At the HSE level, Fr2AgInF6 [Fm-3m] shows a calculated Eg^dir of 4.11 eV, a bandgap calculated with spin–orbit coupling (SOC) of 4.05 eV and a calculated minimum direct band gap with spin-orbit coupling of 4.05 eV.
According to HSE, Na2TlSb [Fm-3m] has a calculated Eg^dir of 0.82 eV, a bandgap calculated with spin–orbit coupling (SOC) of 0.35 eV and a calculated minimum direct band gap with spin-orbit coupling of 0.38 eV.